First-principles data

Q: What does DFT (r2SCAN) give for an O atom (bonded to 2 In and 1 Zn; 2.97 Å from the defect) at an O vacancy holding one H (charge +1; as H on metal; the missing O was bonded to 2 In, 1 Ga and 1 Zn; nearest metals In at 2.0 Å, Zn at 2.1 Å, Ga at 2.2 Å, In at 2.8 Å and Zn at 3.2 Å) in amorphous InGaZnO4 (remark: such values missed their lab check; a learned potential made the glass)?
A: The C_Q(¹⁷O) is 5.50 MHz and the quadrupolar asymmetry parameter η_Q is 0.50.

Q: What does RPBE//rev-vdW-DF2 give for the reaction TaBr4* → TaBr3* + Br* on N-terminated ε-TaN(10-11)?
A: The E_TS − E_IS, with the adsorbed reactant as initial state is 0.33 eV.

Q: What does transition-state theory on rev-vdW-DF2//r²SCAN+rVV10 give for the reaction Hf(OtBu)4 → HfC16H36O4(H)* (in which the surface's O-H bond parts, with what it took from the surface in brackets; Hf(OtBu)4 = tetrakis(tert-butoxo)hafnium) on Mo native oxide, modeled as a-MoO₃ with 4.1 OH/nm² (1.46 nm² supercell, gas pressure 10 Pa) (remark: this method missed its lab check on sticking probabilities; no saddle was found; one patch of a glass that a learned potential made; the product can fall back, so it assumes a further step that takes 1 s)?
A: The common logarithm of the net per-site reaction rate in s⁻¹ at 150 °C, competition from other reactions ignored is 3.9, the common logarithm of the net per-site reaction rate in s⁻¹ at 250 °C, competition from other reactions ignored is 0.2, the common logarithm of the net per-site reaction rate in s⁻¹ at 350 °C, competition from other reactions ignored is -2.6 and the common logarithm of the net per-site reaction rate in s⁻¹ at 450 °C, competition from other reactions ignored is -4.7.

Task: estimate the r²SCAN+rVV10 result for Cu adatom on free-standing 1H-MoS₂ monolayer with a Mo monovacancy (remark: this method missed its lab check; the saddle is unconfirmed).
Answer: E_TS (through-sheet penetration, free atom = 0) -5.48 eV, transition-state energy of through-layer migration, bulk copper as reference -1.34 eV and transition-state energy for passing through the sheet, relative to an adatom on the pristine sheet -3.70 eV

Task: estimate the r²SCAN+rVV10 result for a single Pd adatom on a pseudomorphic Pd monolayer on W(110) (remark: this method missed its lab check on metal adatoms; the added element's arrangement is assumed).
Answer: atomic adsorption energy with respect to the isolated atom (negative means binding) -3.411 eV

Task: estimate the r²SCAN+rVV10 result for a Ti atom (bonded to 4 F, and to 2 O of the surface) of intact adsorbed TiF4 on α-cristobalite SiO2(101) with 4.9 single silanols per nm² (coverage 0.61 per nm²).
Answer: distance from Ti to its nearest bonded F neighbour 1.75 Å, Ti-F bond length (max) 1.83 Å, d_min(Ti_ads–O_surf) 2.30 Å, max. Ti-O bond length (adsorbate-substrate) 2.33 Å and height relative to the topmost heavy atom of the surface before adsorption 1.4 Å

Q: What does RPBE//rev-vdW-DF2 give for the reaction AlH(N(CH3)3)* → Al(N(CH3)3)* + H* on Al-terminated θ-CuAl2(001) (remark: the surface itself rearranges)?
A: The E_TS − E_IS, with the adsorbed reactant as initial state is 0.39 eV.

Q: What does rev-vdW-DF2 give for MoO₂Br₂* → MoOBr₂* + O* on Mo(110) precovered with 7.1 NH/nm² (slab cell with a surface area of 1.12 nm²) (remark: the layer has a lower arrangement that the search missed; the layer rearranges into a higher form than its reference, and a lower one may exist; the search may have missed a lower arrangement of the layer)?
A: The breaking Mo-O bond distance at the TS is 2.65 Å, the ν‡ (magnitude of the imaginary frequency, fixed slab) is 17 1/cm, the net Bader charge on the adsorbate in the activated complex is -2.41 e and the ΔE_ZPE‡ for the forward reaction is -0.02 eV.

Task: estimate the rev-vdW-DF2//r²SCAN+rVV10 result for 4H-SiC(0001), with one H on each top Si atom, after adsorbing 4.1 HF per nm² (0.98 nm² cell) (remark: a rebuilt layer, which a real surface needn't reach; on the hexagonally stacked one of this polytype's two terraces; r2SCAN+rVV10 missed its lab check on level shifts).
Answer: modification-induced vacuum level shift, measured against the potential deep inside the slab 0.40 eV

Q: What does RPBE//rev-vdW-DF2 give for Ru(cyclo[CCHCHCHCHCH])(tmm) adsorbed on Ru(0001) (tmm: trimethylenemethane) (remark: the same calculation in rev-vdW-DF2 missed its lab check)?
A: The formation energy referenced to solid Ru and gas-phase CH₄ and H₂ is 12.10 eV.

Task: estimate the LAK on r²SCAN geometries result for an O atom (bonded to 4 Zn; 2.95 Å from the defect) at interstitial H (charge -1; as a hydroxyl; nearest metals Zn at 2.5 Å, Zn at 2.5 Å, Zn at 2.5 Å, Zn at 2.6 Å and Zn at 3.1 Å) in amorphous indium gallium zinc oxide with an atomic ratio of In:Ga:Zn = 1:1:4 (remark: such values missed their lab check; a learned potential made the glass; metals trap two of the electrons, and in HSE06 such forms are almost never as stable as charge +1; the sign means little, as η is near 1).
Answer: C_Q(¹⁷O) 3.10 MHz

Q: What does rev-vdW-DF2//r²SCAN+rVV10 give for the reaction Al(C2H5)2* + F* + C2H6(g) → Al(C2H5)3* + HF(g) at a top Al atom (originally bonded to 4 F and 2 O) on amorphous-phase AlOF (reconstructed surface, 1.39 nm² cell) (remark: not checked against measurements; a state may be metastable; one site of one small amorphous model)?
A: The ΔE_rxn for the ligand-uptake step is 3.94 eV.